Calculated properties

When a 4-atom Zn cluster on a single sheet of h-BN (unreacted with the surface) is calculated with PBEsol (remark: the same calculation in r2SCAN+rVV10 missed its lab check), the energy of the heaped or upright form less the flat-lying form is -0.66 eV. When a hydrogen–sulfur defect pair (H_i–S_O) in m-HfO2 (ground-state structure at each charge state q) is calculated with r2SCAN (remark: not checked against measurements), the lowest principal value of the elastic dipole (positive if it expands the crystal) (charge -1, Fermi level at the valence band top) is 1.6 eV, the middle principal value of the elastic dipole (positive if it expands the crystal) (charge -1, Fermi level at the valence band top) is 11.1 eV and the highest principal value of the elastic dipole (positive if it expands the crystal) (charge -1, Fermi level at the valence band top) is 21.9 eV. We ran HISS on a bismuth-for-gallium substitution in beta-Ga2O3 (Ga site, CN = 6 (O), d_avg = 2.00 Å, M = 0 μB (q = +2), 1 μB (q = +1)) (remark: from an extrapolated curve; such barriers missed their lab check, and real ones can be far lower) and found that its classical capture barrier from the configuration-coordinate curves (electron capture at charge +2) is 0.31 eV. We ran r²SCAN+rVV10 on the Au_4 cluster on a 1T-PtSe2 monolayer (putative global minimum, unreacted with the surface) (remark: this method missed its lab check) and found that its binding energy per atom against isolated adatoms (positive if bound) is 0.84 eV, its energy to detach one atom as an isolated adatom is 1.15 eV, its energy per atom relative to the bulk metal is 1.43 eV, its binding energy per atom against free atoms (positive if bound) is 2.39 eV and its energy to split into adsorbed clusters of 2 and 2 atoms is 1.49 eV. We ran ωB97M-V/SMD//B3LYP-D4 on the Zr–O bond-breaking reaction between OH⁻ and Zr(OSiH3)2(OH)-OSiH3 (zirconium silicate in the cluster approximation) under aqueous conditions (reactants plus 3 explicit H2O, etchant conc. 1 M, hydrolysis route) (remark: this method missed its lab check; includes the metal's uptake of water; the metal may hold too few waters; forms with a further bridge, which can be much lower, were left out) and found that its electronic energy of the reactant complex relative to the separated reactants is -159.3 kJ/mol and its electronic energy of the product complex relative to the separated reactants is -133.7 kJ/mol. We ran r2SCAN on an O atom (bonded to 2 In and 1 Zn; 2.72 Å from the defect) at interstitial H (charge -1; as a hydroxyl; nearest metals Zn at 2.5 Å, In at 2.6 Å, In at 2.9 Å, In at 2.9 Å and In at 3.0 Å) in amorphous In-Zn oxide (In:Zn = 5:1) (remark: not checked against measurements; a learned potential made the glass; it may ionize in a larger cell; metals trap two of the electrons, and in HSE06 such forms are almost never as stable as charge +1; without the cell's charged background, about 0.2 eV higher per unit of positive charge; with the core hole its sign may differ) and found that its initial-state O 1s binding-energy shift (relative to its element's mean in the defect-free film) is -0.70 eV and its initial-state O 1s binding-energy shift (relative to the same atom without the defect) is -0.01 eV. We ran RPBE on r²SCAN geometries on an yttrium-for-titanium substitution in hexagonal Ti2AlN (space group P63/mmc) (remark: not checked against measurements) and found that its solution energy (against bulk Y and bulk Ti) is 1.56 eV. We ran DD-PBE0 on HSE06 geometries on a vacancy–lithium defect pair (V_N–Li_Al) in AlN (charge -2, spin 1/2, about Cs symmetry, nucleus: N with 4 Al at 1.88 to 1.90 Å, 1.9 Å from the atom with the most spin) and found that its isotropic ¹⁴N hyperfine coupling a is 17.4 MHz, its axial ¹⁴N hyperfine coupling b (A∥ = a + 2b) is 1.51 MHz and its net spin on the atom (in its Voronoi cell) is 0.034 electrons. When an isolated W adatom on clean m-WO3(001) (unreacted with the surface) is calculated with HSE06+D3(BJ)//r²SCAN+rVV10 (remark: the same calculation in r2SCAN+rVV10 missed its lab check; may include a change of the surface itself; an atom lies within the surface; rests on an intact structure that is metastable against reacting with the surface), the binding energy against the free atom (positive if bound) is 5.79 eV. When an F atom (in F4W; bonded to W) of the adsorbed product of the step WF5* → WF4* + F* (earlier: WF6 dissociates at its bond to F) on pristine aluminum (111) substrate (0.91 nm⁻² coverage) is calculated with RPBE ΔSCF on r²SCAN+rVV10 geometries (remark: its lab check passed, but had no case like this; not fully relaxed in its magnetic state; may be in another magnetic state; the product may have lower forms), the core-level F 1s binding energy (from the Fermi level, calibrated to one measured line) is 684.42 eV. We ran r2SCAN on Ag solute at the (21-31) twin boundary in hexagonal close-packed Ru (most stable site, solute coverage of 1 atom per 0.93 nm²) and found that its shortest Ag-Ru distance from the solute is 2.64 Å, its Bader charge of the Ag solute is -0.12 e and its Voronoi volume of the Ag solute is 15.8 Å³. We ran PBE0-D3(BJ)/SMD//B3LYP-D4 with 12 explicit outer waters on the aqueous half-reaction [Co(C2O4)(H2O)4]⁺ + e⁻ ⇌ [Co(C2O4)(H2O)4] (ligand, in any protonation state: oxalate) (remark: the method's mean absolute error on like measurements is 0.19 V) and found that its standard reduction potential vs SHE is 1.78 V. When an O atom (bonded to 1 In and 2 Ga; 3.14 Å from the defect) at an O vacancy holding one H (charge -1; as H on metal; the missing O was bonded to 2 Ga and 1 Zn; nearest metals Ga at 1.5 Å, Ga at 1.5 Å, Zn at 2.0 Å, Zn at 3.8 Å and In at 3.8 Å) in InGaZnO4 with an amorphous structure is calculated with LAK on r²SCAN geometries (remark: such values missed their lab check; a learned potential made the glass; metals trap two of the electrons, and in HSE06 such forms are almost never as stable as charge +1), the quadrupole coupling C_Q of ¹⁷O is 5.47 MHz. We ran PBEsol on HSE06 geometries on a chlorine-for-oxygen substitution in bixbyite Y2O3 (charge 0, spin 1/2, about C1 symmetry, nucleus: Y with 6 O at 2.24 to 2.38 Å, 3.65 Å from the atom with the most spin) and found that its net spin on the atom (in its Voronoi cell) is 0.106 electrons. When niobium replacing one host atom in the outermost plane of the rhodium (110) surface is calculated with r²SCAN+rVV10 on rescaled rev-vdW-DF2 geometries (remark: the same calculation in rev-vdW-DF2 missed its lab check on pure metals), the substitution energy (Nb taken from solid Nb, Rh returned to solid Rh) is -1.86 eV and the segregation energy (from the like site 5.2 Å deep, negative if this site is favored) is 0.16 eV. When the gas-phase dissociation TiCpF2 → TiCpF + F is calculated with CCSD(T)//ωB97X-D3(BJ) (remark: not checked against measurements), the bond dissociation energy at 0 K is 6.26 eV.